First-principles data

r2SCAN meta-GGA gives an O atom (bonded to 3 In and 1 Ga at 1.91 to 2.52 Å) in In-Ga-O in the amorphous phase (In:Ga at. ratio 3:1) (non-defective cell, melt-quench realization 8) (remark: such values missed their lab check; a learned potential made the glass) a quadrupole coupling C_Q of ¹⁷O of -1.92 MHz and a field-gradient asymmetry η of 0.61.
HSE06 on r²SCAN geometries gives an O atom (bonded to 2 In and 1 Ga at 1.85 to 2.13 Å) (the lower in coupling of 2 such) in In-Ga-O in the amorphous phase (In:Ga at. ratio 1:1) (non-defective cell, melt-quench realization 8) (remark: such values missed their lab check; a learned potential made the glass) a quadrupole coupling C_Q of ¹⁷O of 5.07 MHz.
HSE06 on r²SCAN geometries gives an O atom (bonded to 2 In and 2 Zn; to 2 In and 1 Zn without the defect; 3.45 Å from the defect) at interstitial H (charge -1; as H on metal; nearest metals Ga at 1.6 Å, In at 2.1 Å, In at 2.9 Å, Zn at 3.4 Å and Ga at 3.7 Å) in In-Ga-Zn oxide (amorphous, 2:1:3 metal atomic ratio) (remark: such values missed their lab check; a learned potential made the glass; usually not the lowest form at this charge; includes a lasting rearrangement of the glass; the sign means little, as η is near 1) a quadrupole coupling C_Q of ¹⁷O of -2.88 MHz.
r2SCAN meta-GGA gives an O atom (bonded to 1 In, 1 Ga and 1 Zn; 2.68 Å from the defect) at interstitial H (charge +1; as a hydroxyl; nearest metals Ga at 2.2 Å, Zn at 2.4 Å, Zn at 2.4 Å, Zn at 2.5 Å and In at 2.7 Å) in a-InGaZnO$_4$ (cooling rate 3 K/ps) (remark: such values missed their lab check; a learned potential made the glass) a quadrupole coupling C_Q of ¹⁷O of 4.70 MHz and a field-gradient asymmetry η of 0.61.
r2SCAN meta-GGA predicts that an O atom (bonded to 3 In and 1 Zn; 3.21 Å from the defect) at interstitial H (charge -1; as a hydroxyl; nearest metals Zn at 2.6 Å, In at 2.9 Å, In at 2.9 Å, Ga at 3.0 Å and In at 3.1 Å) in amorphous In-Ga-Zn oxide (In:Ga:Zn = 3:1:1) (remark: such values missed their lab check; a learned potential made the glass; it may ionize in a larger cell; metals trap two of the electrons, and in HSE06 such forms are almost never as stable as charge +1) has a quadrupole coupling C_Q of ¹⁷O of 1.56 MHz and a field-gradient asymmetry η of 0.37.
HSE06 on r²SCAN geometries gives an O atom (bonded to 1 In and 2 Ga at 1.85 to 2.23 Å) in In-Ga-O in the amorphous phase (In:Ga at. ratio 1:5) (non-defective cell, melt-quench realization 5) (remark: such values missed their lab check; a learned potential made the glass) a quadrupole coupling C_Q of ¹⁷O of 4.66 MHz.
r2SCAN meta-GGA gives an O atom (bonded to 1 Ga and 2 Zn; 2.54 Å from the defect) at interstitial H (charge -1; as H on metal; nearest metals Zn at 1.6 Å, Zn at 2.2 Å, Zn at 2.4 Å, Zn at 2.8 Å and Ga at 2.8 Å) in Ga-Zn-O in the amorphous phase (Ga:Zn at. ratio 1:1) (remark: such values missed their lab check; a learned potential made the glass; usually not the lowest form at this charge; includes a lasting rearrangement of the glass) a quadrupole coupling C_Q of ¹⁷O of 3.32 MHz and a field-gradient asymmetry η of 0.66.
r2SCAN meta-GGA gives an O atom (bonded to 4 In at 2.11 to 2.24 Å) (the lower in coupling of 2 such) in In-Zn-O in the amorphous phase (In:Zn at. ratio 2:1) (non-defective cell, melt-quench realization 7) (remark: such values missed their lab check; a learned potential made the glass) a quadrupole coupling C_Q of ¹⁷O of 1.53 MHz and a field-gradient asymmetry η of 0.61.